According to DD-RSH-CAM, Mn$_\text{Si}$ (site 3 of 3) in 6H-CSi (on 1 of 24 sublattice sites) has a total magnetization of the cell of 3 μB and a largest single-site spin moment (m$_{max}$) of 3.652 μB. According to AM05, a neutral La vacancy in LaAlGeO5 (C2/c) (32-atom cell) has a total magnetization of the cell of 3 μB and a largest single-site spin moment (m$_{max}$) of 0.733 μB.